Simulation summary

[r2SCAN+D3(BJ)] Sc2CF2 (space group P-3m1, No. 164), 2D sheet, 2 layers thick: cleavage energy = 0.54 J/m2